1. MoZrN₂ (Pnma, no. 62): r2SCAN+SOC calculated bandgap energy 0.0 eV
2. InPd₂(010) surface (Pnma, no. 62), thickness t = 8.4 Å: HSE calculated bandgap energy 0.0 eV
3. La4Ir2Rh (C2/m), (110) surface, 12.2 Å film: HSE calculated bandgap energy 0.0 eV
4. HfSr₂Te₄(010) surface (Pbam, no. 55), thickness t = 19.7 Å: GLLB-SC calculated bandgap energy 1.4 eV
5. Ca8Ga2Si (C2/m), (110) surface, 9.9 Å film: HSE calculated bandgap energy 0.0 eV
6. RhCeP (I4₁md, no. 109): HISS calculated bandgap energy 0.0 eV
7. Heusler HfPd2Sn (Fm-3m), (110) surface, 6.9 Å film: r2SCAN+SOC calculated bandgap energy 0.0 eV
8. Ta2RuPt (C2/m), (001) surface, 4.8 Å film: HSE calculated bandgap energy 0.0 eV